Relaxed structures from a DFT study of Ti on Pt's site at the 1/2⟨110⟩ edge dislocation in Pt (Fm-3m)

They can include metastable forms and reference structures, such as a clean host or a free molecule. Learned potentials proposed many of the starting structures, and made any amorphous part.

The defect in the perfect supercell (Pt287Ti), relaxed in PBEsol with the first 48 atoms held:
288
Lattice="22.173 0 0 11.0865 20.3671 0 0 0 9.6012" pbc="T T T"
Pt 5.543 6.789 0
Pt 8.315 6.789 0
Pt 11.087 6.789 0
Pt 13.858 6.789 0
Pt 9.701 2.263 0.8
Pt 18.016 9.052 0.8
Pt 20.787 9.052 0.8
Pt 23.559 9.052 0.8
Pt 20.787 15.841 0.8
Pt 8.315 4.526 1.6
Pt 11.087 4.526 1.6
Pt 19.401 11.315 1.6
Pt 22.173 11.315 1.6
Pt 9.701 0 2.4
Pt 6.929 6.789 2.4
Pt 9.701 6.789 2.4
Pt 12.472 6.789 2.4
Pt 20.787 13.578 2.4
Pt 16.63 9.052 3.2
Pt 19.401 9.052 3.2
Pt 22.173 9.052 3.2
Pt 24.945 9.052 3.2
Pt 9.701 4.526 4.001
Pt 20.787 11.315 4.001
Pt 5.543 6.789 4.801
Pt 8.315 6.789 4.801
Pt 11.087 6.789 4.801
Pt 13.858 6.789 4.801
Pt 9.701 2.263 5.601
Pt 18.016 9.052 5.601
Pt 20.787 9.052 5.601
Pt 23.559 9.052 5.601
Pt 20.787 15.841 5.601
Pt 8.315 4.526 6.401
Pt 11.087 4.526 6.401
Pt 19.401 11.315 6.401
Pt 22.173 11.315 6.401
Pt 9.701 0 7.201
Pt 6.929 6.789 7.201
Pt 9.701 6.789 7.201
Pt 12.472 6.789 7.201
Pt 20.787 13.578 7.201
Pt 16.63 9.052 8.001
Pt 19.401 9.052 8.001
Pt 22.173 9.052 8.001
Pt 24.945 9.052 8.001
Pt 9.701 4.526 8.801
Pt 20.787 11.315 8.801
Pt 5.543 -0.001 0
Pt 8.316 0.003 0.002
Pt 11.086 0.002 0.002
Pt 13.859 -0.001 -0.001
Pt 16.63 6.791 0
Pt 24.944 6.791 -0.001
Pt 16.629 13.579 0
Pt 19.401 13.578 0
Pt 22.173 13.578 0
Pt 24.946 13.579 -0.001
Pt 20.787 2.245 0.801
Pt 1.389 2.269 0.805
Pt 4.154 2.262 0.8
Pt 6.927 2.263 0.801
Pt 12.475 2.262 0.801
Pt 15.248 2.262 0.799
Pt 18.013 2.268 0.805
Pt 6.93 9.054 0.8
Pt 9.701 9.056 0.8
Pt 12.471 9.055 0.8
Pt 15.243 9.054 0.8
Pt 26.331 9.054 0.799
Pt 12.477 15.839 0.801
Pt 15.247 15.841 0.8
Pt 18.017 15.842 0.8
Pt 23.557 15.841 0.8
Pt 26.328 15.841 0.799
Pt 29.098 15.839 0.801
Pt 9.701 15.878 0.772
Pt 2.777 4.536 1.604
Pt 5.545 4.526 1.601
Pt 13.857 4.526 1.601
Pt 16.625 4.535 1.604
Pt 19.401 4.523 1.597
Pt 22.174 4.524 1.597
Pt 8.316 11.319 1.601
Pt 11.085 11.319 1.6
Pt 13.857 11.316 1.6
Pt 16.629 11.317 1.6
Pt 24.946 11.317 1.599
Pt 27.718 11.316 1.6
Pt 11.066 18.104 1.566
Pt 13.851 18.101 1.583
Pt 16.629 18.104 1.597
Pt 19.402 18.105 1.604
Pt 22.173 18.105 1.603
Pt 24.945 18.104 1.597
Pt 27.724 18.101 1.583
Pt 30.51 18.104 1.565
Pt 6.924 -0.001 2.4
Pt 12.477 -0.001 2.4
Pt 20.788 -0.001 2.415
Pt 4.159 6.791 2.401
Pt 15.243 6.791 2.401
Pt 18.016 6.791 2.4
Pt 20.787 6.789 2.397
Pt 23.558 6.791 2.4
Pt 9.701 13.573 2.405
Pt 12.47 13.578 2.401
Pt 15.24 13.581 2.402
Pt 18.013 13.58 2.401
Pt 23.561 13.58 2.401
Pt 26.334 13.581 2.401
Pt 29.104 13.578 2.401
Pt 12.46 20.36 2.394
Pt 15.234 20.363 2.394
Pt 26.341 20.363 2.393
Pt 29.115 20.359 2.394
Pt 2.768 2.262 3.199
Pt 5.539 2.26 3.2
Pt 8.314 2.262 3.2
Pt 11.088 2.262 3.2
Pt 13.863 2.26 3.199
Pt 16.633 2.262 3.198
Pt 19.402 2.262 3.202
Pt 22.173 2.263 3.202
Pt 8.314 9.05 3.2
Pt 5.543 9.051 3.2
Pt 11.087 9.05 3.2
Pt 13.858 9.051 3.199
Pt 11.085 15.849 3.185
Pt 13.855 15.843 3.204
Pt 16.626 15.843 3.202
Pt 19.4 15.842 3.202
Pt 22.175 15.842 3.201
Pt 24.949 15.843 3.202
Pt 27.719 15.844 3.203
Pt 30.489 15.849 3.184
Pt 4.158 4.526 4.003
Pt 6.929 4.524 4.001
Pt 12.473 4.524 4.001
Pt 15.244 4.526 4.002
Pt 18.016 4.527 3.999
Pt 20.787 4.535 3.993
Pt 23.558 4.528 3.999
Pt 6.93 11.313 4.001
Pt 9.701 11.305 4.008
Pt 12.472 11.314 4.001
Pt 15.244 11.315 3.999
Pt 18.015 11.317 4
Pt 23.559 11.317 4
Pt 26.33 11.316 3.998
Pt 12.482 18.104 4.001
Pt 15.239 18.104 4
Pt 18.01 18.104 4
Pt 20.787 18.104 4
Pt 23.565 18.104 4
Pt 26.336 18.105 4.001
Pt 29.092 18.104 4
Pt 31.874 18.104 4
Pt 8.313 -0.001 4.8
Pt 11.088 -0.001 4.799
Pt 16.633 -0.002 4.797
Pt 16.629 6.79 4.802
Pt 19.401 6.791 4.801
Pt 22.174 6.791 4.801
Pt 24.945 6.79 4.801
Pt 8.315 13.579 4.798
Pt 11.086 13.579 4.798
Pt 13.854 13.579 4.803
Pt 16.625 13.581 4.802
Pt 19.4 13.579 4.801
Pt 22.174 13.579 4.801
Pt 24.949 13.581 4.801
Pt 27.72 13.579 4.802
Pt 11.085 20.36 4.816
Pt 13.855 20.365 4.797
Pt 16.625 20.365 4.799
Pt 24.949 20.365 4.799
Pt 30.489 20.359 4.816
Pt 1.384 2.263 5.6
Pt 4.154 2.26 5.6
Pt 6.927 2.261 5.6
Pt 12.475 2.261 5.6
Pt 15.248 2.26 5.599
Pt 18.018 2.263 5.6
Pt 20.787 2.269 5.596
Pt 6.93 9.05 5.601
Pt 15.245 9.05 5.6
Pt 9.701 9.052 5.604
Pt 12.472 9.05 5.601
Pt 26.329 9.05 5.6
Pt 9.7 15.842 5.586
Pt 12.46 15.85 5.607
Pt 15.233 15.845 5.607
Pt 18.011 15.842 5.601
Pt 23.564 15.842 5.6
Pt 26.341 15.845 5.606
Pt 29.114 15.849 5.607
Pt 2.77 4.525 6.401
Pt 5.542 4.524 6.402
Pt 13.859 4.524 6.401
Pt 16.631 4.525 6.401
Pt 19.403 4.522 6.401
Pt 22.172 4.522 6.4
Pt 8.314 11.317 6.404
Pt 11.087 11.318 6.404
Pt 13.863 11.306 6.397
Pt 16.631 11.315 6.4
Pt 24.943 11.315 6.4
Pt 27.711 11.305 6.397
Pt 11.065 18.105 6.435
Pt 13.851 18.107 6.418
Pt 16.629 18.104 6.404
Pt 19.402 18.103 6.398
Pt 22.173 18.103 6.397
Pt 24.945 18.104 6.404
Pt 27.723 18.107 6.418
Pt 30.508 18.105 6.434
Pt 1.39 0.002 7.199
Pt 4.16 0 7.202
Pt 6.931 0 7.201
Pt 12.471 -0.001 7.201
Pt 15.241 0 7.201
Pt 18.011 0.002 7.199
Pt 4.157 6.787 7.202
Pt 15.245 6.787 7.201
Pt 18.017 6.786 7.201
Pt 20.787 6.785 7.2
Pt 23.558 6.787 7.201
Pt 9.701 13.597 7.2
Pt 12.475 13.573 7.196
Pt 15.24 13.579 7.202
Pt 18.013 13.579 7.2
Pt 23.561 13.578 7.2
Pt 26.334 13.579 7.2
Pt 29.099 13.572 7.196
Pt 31.874 20.331 7.228
Pt 19.403 2.246 8.004
Pt 22.17 2.246 8.003
Pt 2.77 2.263 8.003
Pt 5.542 2.262 8.002
Pt 8.315 2.263 8.001
Pt 11.088 2.263 8.001
Pt 13.859 2.262 8.001
Pt 16.631 2.263 8.002
Pt 13.858 9.05 8.001
Pt 5.544 9.05 8.002
Pt 8.316 9.055 8.003
Pt 11.086 9.055 8.003
Pt 13.845 15.847 8.008
Pt 16.629 15.842 8.001
Pt 19.402 15.838 7.999
Pt 22.172 15.838 7.999
Pt 24.945 15.842 8.001
Pt 27.729 15.846 8.007
Pt 11.065 15.878 8.009
Pt 30.51 15.878 8.009
Pt 4.156 4.525 8.803
Pt 6.928 4.526 8.801
Pt 12.474 4.525 8.801
Pt 15.245 4.526 8.802
Pt 18.016 4.522 8.802
Pt 20.787 4.514 8.801
Pt 23.558 4.523 8.801
Pt 6.931 11.318 8.801
Pt 9.701 11.327 8.801
Pt 12.472 11.319 8.8
Pt 15.243 11.315 8.8
Pt 18.015 11.316 8.801
Pt 23.56 11.315 8.801
Pt 26.332 11.316 8.799
Pt 12.428 18.105 8.802
Pt 15.256 18.104 8.802
Pt 18.032 18.105 8.8
Pt 20.787 18.104 8.801
Pt 23.543 18.103 8.802
Pt 26.319 18.104 8.8
Pt 29.146 18.103 8.8
Ti 31.874 18.104 8.8
Pt 19.402 6.786 9.599
Pt 22.172 6.786 9.599
Pt 8.318 13.595 9.598
Pt 11.085 13.595 9.598
Pt 13.857 13.578 9.6
Pt 27.718 13.578 9.599
Pt 11.065 20.331 9.592
Pt 30.51 20.331 9.592
Pt 13.845 20.362 9.594
Pt 27.729 20.362 9.594
